Calculated properties

Hf2CuN (space group P6_3/mmc) | DFT (r2SCAN) | magnetic moment: 0.00 μ_B/atom
Pb4Sb2Te7 (space group R-3m) | hybrid DFT (HSE06) | calculated direct band gap: 0.73 eV
TlErTe2(0001) (space group R-3m) | the study of adsorption in HSE06 (starting from r²SCAN+rVV10's structures) | E_ads of CO (HSE06): -0.06 eV
Ho2Ni2In (space group Cmmm) | r²SCAN+rVV10 | density ρ: 9.58 g cm⁻³ | energy above the convex hull of competing phases: -25 meV/atom | density of states at the Fermi level: 0.50 per eV per atom
Tm4Co2Cd3 (space group P2/m) | DFT (r2SCAN) | mean atomic volume: 21.7 Å3/atom
RbNiAsO4 (space group R-3) | r²SCAN+U | largest site-resolved magnetic moment: 1.72 Bohr magnetons | volume magnetization μ_0M: 0.00 T | ferromagnetic stabilization energy relative to the lowest competing magnetic order: -5 meV per magnetic atom
K3SbTe3 (space group P2_13) | r²SCAN+rVV10 | shear modulus G: 8 GPa | Young's modulus E: 19 GPa
Mg24Ni7FeO32 (space group Pm-3m) | r²SCAN+U | heat of formation: -2.61 eV per atom
Ga3SiCN3 (space group Pm) | G₀W₀@r²SCAN | calculated minimum direct gap minus fundamental gap from G0W0, excluding exciton binding: 0.00 eV
MnCo3Ge2 (space group P-3m1) | DFT (r2SCAN) | average surface energy of the equilibrium crystal shape: 1.636 J m-2 | Wulff area ratio A_{hkl}/A_total for the dominant form: 39 % | flatness of the Wulff polyhedron: 1.14 | elongation of the Wulff polyhedron: 1 | Wulff shape sphericity Ψ: 0.93 | nanoparticle formation energy (size 5 nm): -0.032 eV per atom
Sb3AsSe6(0001) (space group R3) | DFT (r2SCAN) (remark: may be polar) | specific surface energy: 0.17 J m-2
RhGa5 (space group I4/mcm) | DFT (r2SCAN) | magnetic moment: 0.00 μ_B/atom
MgGa2GeN4 (space group Pmn2_1) | hybrid DFT (HSE06) | mean atomic volume: 11.5 Å3/atom
Cd3Pt(H2PO3)8·4H2O (space group P1) | r²SCAN+rVV10 | density ρ: 3.23 g cm⁻³ | energy above the convex hull of competing phases: 109 meV/atom | cohesive energy of the solid: 4.12 eV per atom
NaSn3P3 (space group Pmc2_1) | hybrid DFT (HSE06) | calculated band gap: 1.66 eV
Magnéli phase V9O17 | r²SCAN+U | K_0: 214 GPa
Rb2Pb2O3 (space group I2_13) | DFT (r2SCAN) | heat of formation: -1.40 eV per atom
Sc3InS6 (space group Fdd2) | hybrid DFT (HSE06) | calculated band gap: 2.30 eV
Fe2GeO5 (space group P-1) | r²SCAN+U | density ρ: 4.95 g cm⁻³ | energy above the convex hull of competing phases: 28 meV/atom
Na2Au3Bi5 (space group Ibam) | r²SCAN+rVV10 | magnetic moment: 0.00 μ_B/atom
Y3ReB7 (space group Cmcm) | DFT (r2SCAN) | shear modulus G: 147 GPa | Young's modulus E: 345 GPa
CaNiIn4 (space group Cmcm) | r²SCAN+rVV10 | K_0: 65 GPa
Cu2Sb-type MnAlGe (space group P4/nmm), double counting: fixed, kelvin: 600 | r²SCAN+DMFT at 600 K with a fixed double counting | magnetic-ion contribution to the states at the poorer edge of the DMFT gap (0 if there is no gap or a wide band sets it): 0.00 %
Ca3Sb2Te2S4 (space group R-3m) | r²SCAN+rVV10 | calculated band gap: 1.30 eV